Formula & System & Theory & Remark & Result \\
\hline
initially bare amorphous HfO$_{2}$ surface at an adsorbed HBr coverage of 10.0 nm⁻² & surface area of 1.20 nm² per cell & r²SCAN+rVV10 & a rebuilt layer, which a real surface needn't reach; one patch of a glass that a learned potential made & ⟨q$_{Bader}$⟩ before modification, lifted surface O bonded to 3 added H -1.33 e; mean Bader charge of lifted surface O bonded to 3 H from the added atoms, after modification -1.20 e \\
unsupported 4-cation-layer ZrO$_{2}$ (111) slab cleaved from the cubic Fm-3m phase & uncovered surfaces, symmetry kept fixed & one-shot HSE06 on r²SCAN+rVV10 orbitals and geometries & not checked against measurements; keeps its phase only while its symmetry is held; the k-mesh can miss a band edge & IP (average of both sides) 7.93 eV; χ (mean of both faces) 2.62 eV; computed energy band gap (counting any surface states) 5.3 eV \\
regular Ge-O bond near the interface of GeO2 on Ge(001) & 1.4 Å into the amorphous GeO2 from interface 1, total charge 0, reaction: Ge-O + HF → Ge-F + H-O & HSE06 & one path at one site in one model; may include a change elsewhere in the stack; the reactants have a lower arrangement; not checked against measurements & initial-state energy relative to the isolated neutral site and gas-phase HF -0.08 eV \\
H + IrF$_{6}$ → HF + IrF$_{5}$ (abstraction, gas phase) & - & transition-state theory with Eckart tunneling on ωB97M-V//ωB97X-D3(BJ) & not checked against measurements; spin-contaminated; part of the path wasn't followed, so the barrier may be higher; strong spin-orbit coupling is left out & log10 k$_{HPL}$ at 100 °C (k in cm³/molecule/s) -10.7; log10 k$_{HPL}$ at 200 °C (k in cm³/molecule/s) -10.5; log10 k$_{HPL}$ at 300 °C (k in cm³/molecule/s) -10.3; log10 k$_{HPL}$ at 400 °C (k in cm³/molecule/s) -10.2 \\
SnO$_{2}$ (space group P42/mnm) with 1.04% of the O atoms replaced by F (5.7×10²⁰ cm⁻³) & neutral dopants arranged periodically, fixed undoped r2SCAN cell, without spin-orbit interaction & LAK on r²SCAN geometries & the same calculation in HSE06 missed its lab check & rigid-band blue shift of the absorption edge of the undoped host at the same electron density 0.990 eV; electron optical mass (pristine host, rigid-band model, same carrier concentration) 0.350 mₑ; unscreened plasmon energy of the undoped host at matched electron density in the rigid-band approximation (RBA) 1.50 eV \\
CH$_{2}$C(C)CH$_{2}$* + O* → CH$_{2}$C(C)CH* + OH* step on the (111) surface of Mo & - & harmonic transition-state theory on rev-vdW-DF2 & this method missed its lab check on barriers & log10 k$_{fwd}$ (s⁻¹ per site, unit coverages) at 200 °C 4.2; log10 k$_{fwd}$ (s⁻¹ per site, unit coverages) at 300 °C 5.7; log10 k$_{fwd}$ (s⁻¹ per site, unit coverages) at 400 °C 6.8; log10 of the reverse reaction rate per site in s⁻¹ at unit coverages and 300 °C 6.8 \\
polar orthorhombic (Pca21) ZrO2 with Lu on 6.25% of the cation sites and compensating vacancies on 1.56% of the O sites & (001) film at -2% biaxial strain, one quasi-random Zr30Lu2O63 cell, single domain, axis 1 the long one and 3 along the polarization as counted from fluorite & r2SCAN & not checked against measurements; functionals disagree widely & piezoelectric strain coefficient d$_{33}$,f of a clamped thin film, normal to the film plane -1.44 pm/V \\
non-crystalline In-Ga oxide of metal composition In:Ga = 3:1 & Ga atom (bonded to 4 O; 3.66 Å from the defect) at interstitial H (charge -1; as a hydroxyl; nearest metals In at 2.6 Å, In at 2.6 Å, In at 3.2 Å, Ga at 3.2 Å and In at 3.3 Å) & r2SCAN & not checked against measurements; a learned potential made the glass; it may ionize in a larger cell; metals trap two of the electrons, and in HSE06 such forms are almost never as stable as charge +1; without the cell's charged background, about 0.2 eV higher per unit of positive charge; with the core hole its sign may differ & Ga 1s binding energy shift in the initial-state approximation, relative to the Ga mean in the pristine film -0.10 eV; initial-state ΔBE(Ga 1s) vs. the same atom without the defect 0.01 eV \\
bare RuAl(110) & surface Al atom (bonded to 6 Ru and 4 Al, and to F and C of the adsorbate; level with the adsorbate-free surface's top heavy atom) beside reacted hexafluorobutadiene (split into 3 × F (on Al and Ru) and C4F3 (on Al and Ru)), coverage 1.00 per nm² & PBEsol ΔSCF on r²SCAN+rVV10 geometries & its lab check passed, but had no case like this; other products may be lower & ΔE$_{B}$(Al 2p3/2) relative to the substrate line 1.11 eV \\
Ca-doped polar orthorhombic Hf$_{0.5}$Zr$_{0.5}$O$_{2}$ (Pca2₁) with Ca on 9.38% of cation sites and charge-compensating vacancies on 4.69% of O sites & zero stress, one Zr$_{15}$Hf$_{14}$Ca$_{3}$O$_{61}$ SQS supercell, best unconstrained minimum-energy path found for switching 32 f.u. & HSE06 on r²SCAN+rVV10 geometries & not checked against measurements; a more distorted form of the stress-free polar phase is lower & energy barrier to polarisation reversal, ΔE$_{b}$ 0.1 meV per formula unit \\
one Mo atom adsorbed on 6% biaxially tensile-strained free-standing pristine monolayer 1H-MoS$_{2}$ & - & r²SCAN+rVV10 & this method missed its lab check; may not be converged & saddle-point energy for permeation relative to the free atom -1.93 eV; energy relative to bulk Mo at the transition state for passing through 4.07 eV \\
α-cristobalite SiO2(101) with 4.9 single silanols per nm² & band of the bend of OH bonded to Si (one mode per cell) at the reacting site after the step O-H* + InMe3 → O-InMe2* + CH4, 1.6 nm² cell & r²SCAN+rVV10 & such values missed their lab check in r2SCAN+rVV10; the product may have lower forms & vibrational frequency in the harmonic approximation 1059 1/cm; vibrational wavenumber in the harmonic approximation with hydrogen exchanged for deuterium 797 1/cm \\